InGaAsSb (Pmm2) / PBEsol / cell length a 4.285 Å / b 4.323 Å / c 6.132 Å / density 5.573 g/cc / average nearest-neighbor distance 2.582 Å